Simulation summary

When gaseous CuF(hfac) (name: fluoro(hexafluoroacetylacetonato)copper) is calculated with PBE0-D3(BJ)//ωB97X-D3(BJ) (remark: not checked against measurements; the double hybrid and the other functionals disagree), the vertical electron affinity is 2.44 eV and the VDE (anion) is 3.86 eV.